First-principles data

formula	case	method	remark	result
clean (111) surface of copper	reaction Ru(tmm)(CO)3 → Ru(tmm)(CO)2* + CO* (Ru(tmm)(CO)3 = tricarbonyl(trimethylenemethane)ruthenium) at a full inhibitor layer of 1-octanethiol (bound by OctSH → C8H17S* + ½ H2; 6.1 per nm²), less one molecule per cell,, 1.48 nm² periodic slab, gas held at 10 Pa	transition-state theory on r²SCAN+rVV10	not checked against measurements; a higher saddle may lie on the way; an unconfirmed saddle; the inhibitors move aside, over an unknown barrier; with estimated vibrations	lg(A/s⁻¹) for the forward reaction of the adsorbed reactant, T = 250 °C 12.6; base-10 logarithm of the unimolecular rate constant from the adsorbed state in s⁻¹ at 250 °C -16.0
amorphous HfO2 with 6.7 OH per nm²	reaction Hf(NMe2)4 → HfC8H24N4(H)* (in which the surface's O-H bond parts, with what it took from the surface in brackets; Hf(NMe2)4 = tetrakis(dimethylamido)hafnium) at a full inhibitor layer of (3-aminopropyl)triethoxysilane (bound by APTES + H* → SiC7H18NO2* + C2H6O; 1.7 per nm²), 1.19 nm² cell, gas at 10 Pa	transition-state theory on r²SCAN+rVV10	not checked against measurements; one patch of a glass that a learned potential made; with estimated vibrations	lg(A/s⁻¹) for the forward reaction of the adsorbed reactant, T = 250 °C 9.9
amorphous SiO<sub>2</sub> with 4.1 OH per 100 Å² of surface	reaction O-[C3H9Si]* + TiI4 → O-TiI3* + [C3H9Si]I at a full inhibitor layer of (dimethylamino)trimethylsilane (bound by SiMe3(NMe2) + H* → SiC3H9* + C2H7N; 2.8 per nm²), less one molecule per cell,, 1.45 nm² periodic slab, gas held at 10 Pa	transition-state theory on r²SCAN+rVV10	not checked against measurements; one patch of a glass that a learned potential made; the slab has a lower form; with estimated vibrations	lg(A/s⁻¹) for the forward reaction of the adsorbed reactant, T = 400 °C 12.9; base-10 logarithm of the unimolecular rate constant from the adsorbed state in s⁻¹ at 400 °C -2.8
clean (110) surface of tungsten	reaction HfCl4 → HfCl3* + Cl* at a full inhibitor layer of isopropanol (bound by iPrOH → C3H7O* + ½ H2; 4.0 per nm²), 1.48 nm² periodic slab, gas held at 10 Pa	transition-state theory on r²SCAN+rVV10	not checked against measurements; from a constrained structure, not a true saddle; the inhibitors move aside, over an unknown barrier; the top may be a constrained point on the way into the layer; with estimated vibrations	lg(A/s⁻¹) for the forward reaction of the adsorbed reactant, T = 250 °C 11.6
bare TiN(100)	reaction Ru(cymene)(chd) → Ru(chd)* + cymene* (Ru(cymene)(chd) = (1,3-cyclohexadiene)(p-cymene)ruthenium) at a full inhibitor layer of aniline (bound by aniline → C6H6N* + ½ H2; 4.5 per nm²), less one molecule per cell,, 1.78 nm² cell, gas at 10 Pa	transition-state theory on r²SCAN+rVV10	not checked against measurements; from a constrained structure, not a true saddle; its electronic state is in doubt; the inhibitors move aside, over an unknown barrier; with estimated vibrations	lg(A/s⁻¹) for the forward reaction of the adsorbed reactant, T = 250 °C 12.6; base-10 logarithm of the unimolecular rate constant from the adsorbed state in s⁻¹ at 250 °C -38.9
clean (0001) surface of ruthenium	reaction [C6H6N]* + HfCp2Me2 → Me* + [C6H6N]Hf(C5H5)2Me* (HfCp2Me2 = bis(cyclopentadienyl)dimethylhafnium) at a full inhibitor layer of aniline (bound by aniline → C6H6N* + ½ H2; 1.9 per nm²), less one molecule per cell,, 1.57 nm² periodic slab, gas held at 10 Pa	transition-state theory on r²SCAN+rVV10	not checked against measurements; from a constrained structure, not a true saddle; with estimated vibrations	lg(A/s⁻¹) for the forward reaction of the adsorbed reactant, T = 250 °C 13.1; base-10 logarithm of the unimolecular rate constant from the adsorbed state in s⁻¹ at 250 °C 4.8